Formula	Space group	System	Method	Remark	Result
gallium arsenide	-	Si in an interstitial position, defect charge +2, conc. 1E20 cm-3, temp. 300 K, relaxation-time approx., w/o free-carrier scattering	r2SCAN + T-matrix and Boltzmann transport	this method missed its lab check on dopants that give free carriers; the defect's scattering is probably a little low	cut-off frequency below which phonon modes account for 50% of the lattice heat conduction 1.4 THz; phonon mean free path at 50% cumulative thermal conductivity 350 nm
gas-phase reaction Si2Cl6 + HF → SiFCl3 + SiHCl3	-	-	ωB97M-V//PBE0-D3(BJ)	not checked against measurements; the barrier from the reactants' complex may be much higher	Δ‡H (one step, 298 K, from separated reactants) 170.5 kJ mol⁻¹; single-step Gibbs energy of the transition state relative to separated reactants at 298 K and 1 bar 211 kJ mol⁻¹; single-step Gibbs energy of the transition state relative to separated reactants at 500 K and 1 bar 239 kJ mol⁻¹; single-step Gibbs energy of the transition state relative to separated reactants at 700 K and 1 bar 266 kJ mol⁻¹
quartz (silica)	P3221	diffusion of interstitial H, path: the lowest for long-range travel along one line, charge -1	r²SCAN	a rival form or path lies close; not checked against measurements	migration barrier at a hydrostatic volumetric strain of -1.5% 0.285 eV; migration barrier at a hydrostatic volumetric strain of +1.5% 0.323 eV; E_m at -2% biaxial (001) in-plane strain 0.234 eV; E_m at +2% biaxial (001) in-plane strain 0.392 eV; lowest migration barrier over all orientations with uniaxial stress along [100] giving -1% strain 0.298 eV; lowest migration barrier over all orientations with uniaxial stress along [100] giving +1% strain 0.353 eV
ordered Hf0.5Zr0.5O2	Pc	F atom occupying an O lattice site neighboring a vacancy on the O sublattice, polar orthorhombic phase, Hf and Zr in alternate (001) planes, charge -3, on the O site with 2 Hf at 2.04 to 2.13 Å and 1 Zr at 2.17 Å and the O site with 2 Zr at 2.04 to 2.16 Å and 1 Hf at 2.13 Å, atom: Zr with 5 O at 2.21 to 2.75 Å, 1 F at 2.23 Å and 1 Zr at 3.04 Å, 1.7 Å from the defect	r²SCAN	-	ground-state Bader charge of Zr 1.37 e; Bader charge difference Δq of Zr (defective minus pristine crystal) -1.30 e
(N2)_i in a-Ga2O3	-	charge 0, incorporated as molecular N2, both N ends free of metal bonds	r²SCAN	a learned potential made the glass	d_N–N 1.097 angstrom; highest harmonic wavenumber of the defect with the host atoms frozen 2357 cm⁻¹; average Bader charge of those N atoms -0.05 e
an isolated pair of neutral Br and Au atoms	-	lowest electronic state found, positive if the Au end is positive	scalar-relativistic r2SCAN	-	electric dipole moment at an internuclear distance of 0.8 Å -0.18 D; electric dipole moment at an internuclear distance of 0.9 Å -1.12 D; electric dipole moment at an internuclear distance of 1 Å -0.40 D; electric dipole moment at an internuclear distance of 1.1 Å 0.37 D; electric dipole moment at an internuclear distance of 1.2 Å 0.94 D; electric dipole moment at an internuclear distance of 1.3 Å 1.32 D
an extra Na atom in organosilicate glass (SiCOH) with CH2 as a quarter of its bridges	-	charge +1, Fermi level at mid-gap, mean over cells' lowest sites	r2SCAN+rVV10 on r2SCAN geometries	not checked against measurements; the glass is a bond-switching model	solution energy relative to bulk Na -1.31 eV; dissolution energy with respect to a free Na atom -2.44 eV
the gas-phase reaction Fe(dmamp)2 → Fe(dmamp) + dmamp	-	dmamp: 1-dimethylamino-2-methyl-2-propoxo	PBE0-D3(BJ)	a ground state's spin is unsure	Fe-O bond length to the leaving ligand in the reactant 1.871 angstrom; Fe-N bond length to the leaving ligand in the reactant 2.221 angstrom; total Wiberg-Mayer bond order to the dissociating ligand 0.68; total Bader charge of the departing ligand in the reactant complex -0.66 e; bond snapping energy (electronic, unrelaxed fragments) 484 kJ mol⁻¹
gaseous WCl4(OH)	-	name: tetrachloro(hydroxo)tungsten	ωB97M-V//ωB97X-D3(BJ)	-	ΔE for cation relaxation from the neutral equilibrium structure -0.32 eV; energy change of the anion on relaxation from the neutral geometry -0.32 eV
IGZO	P2/m	Sn atom occupying a Ga lattice site neighboring a vacancy on the Ga sublattice, Ga and Zn ordered in rows, charge -1, spin 1/2, about C1 symmetry, nucleus: In with 6 O at 2.09 to 2.25 Å, 4.81 Å from the atom with the most spin	PBEsol on HSE06 geometries	this charge is never the stable one; the isotropic part lacks core polarization	isotropic hyperfine coupling constant a_iso for ¹¹⁵In -27.4 MHz; axial component of the ¹¹⁵In hyperfine tensor, (A∥ − a_iso)/2 0.78 MHz
pair of neutral Ba and W atoms in vacuum	-	lowest state found, referenced to the free atoms	scalar-relativistic Hartree-Fock	not checked against measurements	interaction potential at an internuclear distance of 0.4 Å 8698.3 eV; interaction potential at an internuclear distance of 0.45 Å 6022.3 eV; interaction potential at an internuclear distance of 0.5 Å 4321.3 eV; interaction potential at an internuclear distance of 0.6 Å 2387.9 eV; interaction potential at an internuclear distance of 0.7 Å 1377.8 eV; interaction potential at an internuclear distance of 0.8 Å 824.4 eV
4H-SiC	P63mc	Y on C's site, on the 2a site with 4 Si neighbours at a mean 1.89 Å	r2SCAN with HSE06 band edges	this method missed its lab check on levels	zero-phonon energy for hole capture at a centre of charge -1 2.61 eV; lattice reorganization energy λ (h⁺ capture, initial q = -1) 0.26 eV; average phonon energy for hole capture in charge state -1 73 meV; HR factor S, lower limit (h⁺ capture, charge state -1) 3.6; crossing-point barrier for nonradiative multiphonon hole capture by the center in charge state -1 5.24 eV; 300 K emission peak width (FWHM) for capture of a VBM hole by the -1 charge state 0.35 eV
OH-terminated m-HfO2(-111) (terminal OH: 2.3 nm⁻², bridging OH: 2.3 nm⁻²)	-	reacted XeF2 (split into Xe (on Hf) and 2 × F (on Hf)), surface coverage 0.76 nm⁻²	r2SCAN on r2SCAN+rVV10 geometries	other products may be lower	vacuum level with the adsorbate relative to that of the adsorbate-free surface 0.20 eV
pair of neutral Rb and Ta atoms in vacuum	-	lowest state found, referenced to the free atoms	scalar-relativistic LDA	not checked against measurements	interaction potential at an internuclear distance of 0.8 Å 557.5 eV; interaction potential at an internuclear distance of 0.9 Å 346.2 eV; interaction potential at an internuclear distance of 1 Å 219.9 eV
reaction in which OH⁻, accompanied by N(CH3)4⁺, splits the Si–N bond of the silicon nitride model fragment SiF3-NHSiH3 in an aqueous medium	-	1 M pre-complexed etchant, +3 explicit H2O, associative route	LC-ωPBE-D3(BJ)/SMD//B3LYP-D4	this method missed its lab check	ΔG of the product complex vs. separated reactants (25 °C) -99.5 kJ mol⁻¹
non-crystalline In–Ga–Zn oxide with [In]:[Ga]:[Zn] = 1:2:1	-	O atom (bonded to 1 In and 2 Ga; 3.64 Å from the defect) at interstitial H (charge -1; as a hydroxyl; nearest metals Ga at 2.3 Å, Zn at 2.3 Å, In at 2.6 Å, Ga at 2.8 Å and Ga at 3.0 Å)	LAK on r2SCAN geometries	such values missed their lab check; a learned potential made the glass; it may ionize in a larger cell; metals trap two of the electrons, and in HSE06 such forms are almost never as stable as charge +1	¹⁷O quadrupole coupling C_Q (eQV_zz/h) 3.53 MHz
polar orthorhombic (Pca21) Hf0.5Zr0.5O2 with Si on 6.25% of the cation sites	-	(111) film at -2% biaxial strain, one quasi-random Hf15Zr15Si2O64 cell, uniform polarization reversal with the polar and spacer layers swapping roles	HSE06 on r2SCAN+rVV10 geometries	not checked against measurements; the path passes a structure below both polar states	polarization switching barrier 9.3 meV per formula unit
H2Se adsorbed on the clean Ru(0001) surface	-	not dissociated, surface concentration 0.99E14 cm-2	vdW-DF2	the same calculation in r2SCAN+rVV10 missed its lab check; at best metastable, as a reacted form is lower in r2SCAN+rVV10	energy of adsorption, negative when adsorption is favorable -0.71 eV
NiYGe	Pnma	r2SCAN-optimized geometry with lattice parameters b < a < c	PBEsol + Boltzmann transport with a constant mean free path	the same calculation in r2SCAN missed its lab check	effective carrier density derived from the magnitude of the averaged Hall coefficient at 295 K 2.72 ×10²² cm⁻³; Hall mobility per nanometre of carrier mean free path (T = 295 K) 1.44 cm²/Vs
silicon	-	substitutional Y atom, spin state with total moment 0 μB for defect charge +1 and 1 μB for defect charge 0	r²SCAN	such energies were too low in their lab check	photon energy of vertical emission on electron capture at charge +1, if radiative 0.53 eV; E_opt (vertical), hole photoionization to the valence band from charge +1 0.24 eV
tantalum at the coincidence-lattice interface of molybdenum (110) with the titanium-terminated (111) face of TiN	-	areal solute density 1/0.98 nm⁻², commensurate 14:13 surface cells, θ = 0.8°, ε(TiN) = 0.2%, -2.7%	GGA-PBEsol	the same calculation in r2SCAN missed its lab check; an idealized interface, with no sites tried inside the TiN	Rice-Wang strengthening energy per solute atom (positive = strengthening, negative = embrittling), solute remaining on the TiN surface 2.75 eV
surface reaction RhO(CH2CHCHCH2)_ads → RhO_ads + CH2CHCHCH2_ads over Rh(211)	-	-	r2SCAN+rVV10//rev-vdW-DF2	this method puts whole depositions too far uphill; the slab's lower magnetic state isn't used	ΔE of reaction with adsorbates at infinite separation -0.48 eV
a (001) superlattice of anatase TiO2 and SnO2	-	3 and 1 cation planes in turn, stress-free, space group P-4m2	r2SCAN+rVV10	not checked against measurements	⟨Ti–X⟩ bond length 1.957 angstrom; minimum bond length around Ti 1.943 angstrom; ECN of Ti 6; greatest distance of any Ti atom from its ideal site 0.12 angstrom; ⟨Sn–X⟩ bond length 2.024 angstrom; minimum bond length around Sn 1.989 angstrom
fluorinated monoclinic ZrO2(-111), with 18.0 F per nm²	-	etch step *ZrF4 + *O + HF(g) + H2O(g) → *ZrF4-F + *O-H + H2O(g) (HF splitting its H-F bond over ZrF4 and O, with H2O as the proton's relay), at a site with one Zr that starts bonded to O at 1.97, O at 1.99, O at 2.24, F at 2.02, F at 2.07, F at 2.16 and F at 2.36 Å, 1.33 nm² cell	RPBE//r2SCAN+rVV10	not checked against measurements; the surface is metastable, as it has a lower form	energy of the separated products relative to the separated reactants 1.28 eV
pair of neutral Si and Cr atoms in vacuum	-	lowest state found, referenced to the free atoms	scalar-relativistic CCSD(T)	not checked against measurements	interaction potential at an internuclear distance of 1.8 Å 0.416 eV; interaction potential at an internuclear distance of 2 Å -0.752 eV
gas-phase dissociative ionization e⁻ + MoCl2(NCMe) → MoCl2 + MeCN⁺ + 2 e⁻	-	NCMe: acetonitrile	r2SCAN-D4//ωB97X-D3(BJ)	not checked against measurements	thermochemical reaction threshold ΔE(0 K) 13.59 eV
the reaction MoOCl4* → MoCl4* + O* on Mo(110) precovered with 10.7 H per nm²	-	1.12 nm² cell	harmonic transition-state theory on RPBE//rev-vdW-DF2	the layer rearranges into a higher form than its reference, and a lower one may exist; no saddle, as the path falls straight to the products; may be too fast, as any rise to the separated fragments isn't counted	log10(reaction probability per collision from the gas) at 300 °C, site blocking by the layer ignored 0.0
gaseous SnCl2(CO)⁻	-	doublet, in loosely held pieces, anion of: carbonyldichlorotin	ωB97X-D3(BJ)	-	Hirshfeld charge of the tin atom -0.13 e; charge on each chlorine atom by Hirshfeld partitioning -0.40 e; unpaired spin population on tin from Hirshfeld analysis 0.88; Hirshfeld spin on each Cl 0.06
non-crystalline In–Ga–Zn oxide with [In]:[Ga]:[Zn] = 5:1:6	-	O atom (bonded to 1 In, 1 Ga and 2 Zn; 2.85 Å from the defect) at interstitial H (charge -1; as H on metal; nearest metals Zn at 1.7 Å, Zn at 1.8 Å, Zn at 2.7 Å, Zn at 3.1 Å and Zn at 3.2 Å)	LAK on r2SCAN geometries	such values missed their lab check; a learned potential made the glass; usually not the lowest form at this charge	¹⁷O quadrupole coupling C_Q (eQV_zz/h) 3.14 MHz
the gas-phase dissociative electron attachment e⁻ + InH(NMe3) → In(NMe3)⁻ + H	-	-	r2SCAN-D4//ωB97X-D3(BJ)	not checked against measurements	thermochemical reaction threshold ΔE(0 K) 2.33 eV
diamond-cubic Ge	Fd-3m	N on Ge's site next to a vacancy of Ge, net spin 0 μB at charge -1 and 1 μB at charge -2	HSE	the spin is unsure; depends on the cell's size; such barriers missed their lab check, and real ones can be far lower	classical electron trapping barrier from configuration-coordinate potential energy curves, defect charge -1 before capture 0.13 eV; non-radiative electron-capture barrier by Marcus theory, starting from charge state -1 0.19 eV
Cu_In + H near the a-Al2O3/bixbyite-In2O3(001) interface	-	in bixbyite In2O3, 3.7 Å from interface 1	HSE	one site in one model; not checked against measurements	passivation reaction energy E_r w.r.t. molecular H2, with the Fermi level midway between the VBM and CBM of In2O3 in the bixbyite structure (negative values exothermic) -2.38 eV